Simulation summary

When a MgGa2SnAs4(121) slab [I-4] is calculated with r²SCAN+rVV10, the surface energy is 0.8 J/m². We ran r²SCAN+U on InCrO4 [Cmmm] and found that its magnetic moment is 0.2 μB per atom. We ran r²SCAN, harmonic on Hf3Ti2Sb3 [P63/mcm] and found that its lowest optical phonon at Γ (negative if imaginary) by r2SCAN is -48 cm⁻¹, its highest phonon at Γ without the LO shift by r2SCAN is 280 cm⁻¹, its lowest phonon among the waves that double the cell (negative if imaginary) by r2SCAN is -62 cm⁻¹, its most imaginary phonon (negative, or 0 if there is none) by r2SCAN is -62 cm⁻¹ and its top of the phonon spectrum by r2SCAN is 280 cm⁻¹. When ReMnIr6 [P4/mmm] is calculated with r²SCAN, from the Fermi surface, the mean plasma frequency is 5.11 eV. When the (2-1-12) surface of K2TeO3 [P-3] is calculated with r²SCAN, the surface energy is 0.3 J/m². When MnRh6In5 [Cmmm] is calculated with r²SCAN (remark: the magnetic order is undecided), the magnetic moment is 0.0 μB per atom. When Mn2Ge3O8 [C2/m] is calculated with r²SCAN+U, the shear modulus is 57 GPa and the Young's modulus is 153 GPa. When CaY2O [R-3m] is calculated with r²SCAN, the largest atomic moment is 0.13 μB, the magnetisation is 0.00 T, the size of the spin polarisation at Fermi level is 0.00 % and the lead of parallel spins over the best other order is -62 meV per magnetic atom.